First-principles data

Within hybrid DFT (HSE06), Y2LaGaN (P4/mmm) is found to have a density of states within about 0.2 eV of the Fermi level of 0.344 states/eV per atom.
CaMg (Pm-3m) (on the lattice of CaZn) was studied in DFT (r2SCAN), where its density of states within about 0.2 eV of the Fermi level equals 0.760 states/eV per atom, its mean Fermi velocity equals 5.808 10⁵ m/s, its Drude plasma energy (mean over directions) equals 5.913 eV and its resistivity times mean free path, ρλ (mean over directions) equals 9.738 10⁻¹⁶ Ω m².
Sc2SbS (R3m) was studied in DFT-LDA, where its density of states within about 0.2 eV of the Fermi level equals 0.619 states/eV per atom and its mean Fermi velocity equals 3.034 10⁵ m/s.
Within DFT-LDA, ZnHfBi (P4/nmm) is found to have a density of states within about 0.2 eV of the Fermi level of 0.444 states/eV per atom.
BaBe2Sb2 (I4/mmm) was studied in SCAN, where its density of states within about 0.2 eV of the Fermi level equals 0.059 states/eV per atom.
Within hybrid DFT (HSE06), SrZrCu2Zn2 (P-3m1) (in the unit cell of SrZrPt2Zn2) is found to have a density of states within about 0.2 eV of the Fermi level of 0.574 states/eV per atom.
Within DFT (r2SCAN), HfTi2C (Cmmm) is found to have a density of states within about 0.2 eV of the Fermi level of 0.714 states/eV per atom, a mean Fermi velocity of 3.104 10⁵ m/s, a Drude plasma energy (mean over directions) of 3.822 eV and a resistivity times mean free path, ρλ (mean over directions) of 12.60 10⁻¹⁶ Ω m².
Within DFT (PBEsol), Zr3GaC (Pm-3m) is found to have a density of states within about 0.2 eV of the Fermi level of 0.463 states/eV per atom, a shear modulus (Hill average) of 82.39 GPa, a Young's modulus (Hill average) of 208.1 GPa, an elastic constant C11 of 302.8 GPa, an elastic constant C12 of 67.79 GPa and an elastic constant C44 of 64.75 GPa.
Within DFT-LDA, Hf2GaC (R-3m) (under uniaxial strain of +0.75% in the [11-20] direction) is found to have a density of states within about 0.2 eV of the Fermi level of 0.292 states/eV per atom and a mean Fermi velocity of 6.168 10⁵ m/s.
Within SCAN, MoPd4 (I4/m) ((001) biaxial strain, ε = +3%) is found to have a density of states within about 0.2 eV of the Fermi level of 0.746 states/eV per atom.
Pb4SiGe3 (P3m1) was studied in optB88-vdW, where its density of states within about 0.2 eV of the Fermi level equals 0.233 states/eV per atom.
HfRu3N4 (Pm-3m) was studied in DFT (r2SCAN), where its density of states within about 0.2 eV of the Fermi level equals 0.615 states/eV per atom, its spin polarisation near the Fermi level equals -62.24 % and its largest spin moment on one atom equals 0.791 μB.
Zr2MoAu (P4/mmm) was studied in DFT (r2SCAN), where its density of states within about 0.2 eV of the Fermi level equals 0.751 states/eV per atom and its mean Fermi velocity equals 4.119 10⁵ m/s.
HfPdCu (I4mm) was studied in DFT (r2SCAN), where its density of states within about 0.2 eV of the Fermi level equals 0.358 states/eV per atom, its mean Fermi velocity equals 5.356 10⁵ m/s, its Drude plasma energy (mean over directions) equals 4.441 eV, its Drude plasma energy (in the basal plane) equals 4.681 eV, its Drude plasma energy (along c) equals 3.919 eV and its resistivity times mean free path, ρλ (mean over directions) equals 15.11 10⁻¹⁶ Ω m².
ScRhIr2 (P4/mmm) was studied in hybrid DFT (HSE06), where its density of states within about 0.2 eV of the Fermi level equals 0.680 states/eV per atom, its mean Fermi velocity equals 5.324 10⁵ m/s, its shear modulus (Hill average) equals 129.2 GPa, its Young's modulus (Hill average) equals 330.6 GPa, its elastic constant C11 equals 374.6 GPa and its elastic constant C12 equals 179.5 GPa.
In2Te (C2/m) ((001) biaxial strain, ε = -3%) was studied in SOGGA, where its density of states within about 0.2 eV of the Fermi level equals 0.328 states/eV per atom, its energy relative to the unstrained cell equals 4.460 meV/atom and its mean in-plane stress, positive in tension equals -1.315 GPa.
ScIn2 (P6/mmm) was studied in DFT (r2SCAN), where its density of states within about 0.2 eV of the Fermi level equals 0.447 states/eV per atom, its mean Fermi velocity equals 5.215 10⁵ m/s, its Drude plasma energy (mean over directions) equals 4.383 eV, its Drude plasma energy (in the basal plane) equals 3.845 eV, its Drude plasma energy (along c) equals 5.297 eV and its resistivity times mean free path, ρλ (mean over directions) equals 17.27 10⁻¹⁶ Ω m².
nickel digermanide (NiGe2) (Fm-3m) was studied in DFT (r2SCAN), where its density of states within about 0.2 eV of the Fermi level equals 0.344 states/eV per atom, its mean Fermi velocity equals 8.259 10⁵ m/s, its Drude plasma energy (mean over directions) equals 6.548 eV and its resistivity times mean free path, ρλ (mean over directions) equals 10.33 10⁻¹⁶ Ω m².
Within hybrid DFT (HSE06), Ti4AuAsC2 (P-6m2) (in the unit cell of Ti4AuAsN2) is found to have a density of states within about 0.2 eV of the Fermi level of 0.521 states/eV per atom.
SrCa2Ga3 (P4/mmm) was studied in MS-B86bl (remark: doubtful), where its density of states within about 0.2 eV of the Fermi level equals 0.570 states/eV per atom.
ScLaPt2Al2 (P-3m1) was studied in rev-vdW-DF2, where its density of states within about 0.2 eV of the Fermi level equals 0.722 states/eV per atom.
NiAgIn (Imma) was studied in TM, where its density of states within about 0.2 eV of the Fermi level equals 0.472 states/eV per atom.
Ag2CuSbTe4 (I-42m) was studied in DFT (PBEsol), where its density of states within about 0.2 eV of the Fermi level equals 0.450 states/eV per atom, its shear modulus (Hill average) equals 10.83 GPa, its Young's modulus (Hill average) equals 30.34 GPa, its elastic constant C11 equals 61.50 GPa, its elastic constant C12 equals 44.98 GPa and its elastic constant C13 equals 45.85 GPa.
Rh2In3 (P-3m1) (at 8 GPa) was studied in DFT-LDA, where its density of states within about 0.2 eV of the Fermi level equals 0.616 states/eV per atom.
Within hybrid DFT (HSE06), WCo3Al2 (P4/mmm) is found to have a density of states within about 0.2 eV of the Fermi level of 0.159 states/eV per atom, a shear modulus (Hill average) of 172.1 GPa, a Young's modulus (Hill average) of 418.0 GPa, an elastic constant C11 of 499.9 GPa, an elastic constant C12 of 109.1 GPa and an elastic constant C13 of 139.4 GPa.
RbCd5 (P6/mmm) was studied in DFT (r2SCAN), where its density of states within about 0.2 eV of the Fermi level equals 0.406 states/eV per atom, its Drude plasma energy (mean over directions) equals 5.431 eV, its Drude plasma energy (in the basal plane) equals 4.148 eV, its Drude plasma energy (along c) equals 7.355 eV, its resistivity times mean free path, ρλ (mean over directions) equals 16.09 10⁻¹⁶ Ω m² and its resistivity times mean free path, ρλ (in the basal plane) equals 24.11 10⁻¹⁶ Ω m².
InBPAs (Pmm2) was studied in PBEsol+D3(BJ), where its density of states within about 0.2 eV of the Fermi level equals 0.205 states/eV per atom.
Within DFT-LDA, CaPdPtGa2 (I-4m2) is found to have a density of states within about 0.2 eV of the Fermi level of 0.421 states/eV per atom.
Co3Zn (P4/mmm) was studied in SCAN, where its density of states within about 0.2 eV of the Fermi level equals 0.492 states/eV per atom, its mean Fermi velocity equals 4.645 10⁵ m/s, its spin polarisation near the Fermi level equals -47.18 % and its largest spin moment on one atom equals 1.864 μB.
La2BiSb (P4/mmm) was studied in r2SCAN+rVV10, where its density of states within about 0.2 eV of the Fermi level equals 0.080 states/eV per atom.
Within DFT-LDA, Ir5Rh (P4/mmm) is found to have a density of states within about 0.2 eV of the Fermi level of 0.920 states/eV per atom.
Sc3PdAl3Si2 (P-62m) was studied in vdW-DF2, where its density of states within about 0.2 eV of the Fermi level equals 0.482 states/eV per atom.